Computed values

Calculations on InGa2PAs2 (#44) with PBEsol yield a CBM effective mass of 0.03 mₑ.
With rev-vdW-DF2, we obtain for BaSrTi2O6 (Amm2) (+0.5% biaxial strain in the (010) plane) a CBM effective mass of 0.64 mₑ.
Calculations on 4H-zinc(II) sulfide (-1.5% equibiaxial strain in (0001)) with r2SCAN yield a CBM effective mass of 0.20 mₑ. In experiments on unstrained ZnS (hexagonal (C6v)), the electron mass is 0.28 m_e (single crystal).
Calculations on CdZnSi2S6 (R3) with PBE yield a CBM effective mass of 0.58 mₑ.
Calculations on Ga2SeS (#187) (uniaxial [1-100] strain of -2%) with GLLB-SC (remark: doubtful) yield a CBM effective mass of 0.42 mₑ.
Calculations on Rb5PBr2 (#123) with PBEsol+D3(BJ) yield a CBM effective mass of 0.24 mₑ.
Calculations on PbBeS2 (#187) with vdW-DF-C09 yield a CBM effective mass of 1.18 mₑ.
With PBE, we obtain for GeSi3O8 (C2/m) a CBM effective mass of 0.40 mₑ.
Calculations on CdZnAl4O8 (#216) (at 20 gigapascals) with r2SCAN yield a CBM effective mass of 0.38 mₑ.
With r2SCAN, we obtain for Y2TaAsO8 (Cm) a CBM effective mass of 1.43 mₑ.
With PBEsol, we obtain for AgNbS3 (#146) (50% unlike-species pairs, R3 ordering) (remark: doubtful: the gap is so narrow that the bands may be inverted) a CBM effective mass of 0.76 mₑ.
With r2SCAN+D3(BJ), we obtain for Ga2TeSe (#156) a CBM effective mass of 0.12 mₑ.
With SCAN, we obtain for La4Zr3O12 (#148) a CBM effective mass of 1.88 mₑ.
With mBJ, we obtain for MgCd2ZnS4 (#156) (uniaxial [1-100] strain of +2%) a CBM effective mass of 0.29 mₑ.
Calculations on BaCaZr2O6 (#38) with PBEsol yield a CBM effective mass of 0.74 mₑ.
With GLLB-SC, we obtain for SnSi7C8 (P3m1) a CBM effective mass of 0.41 mₑ.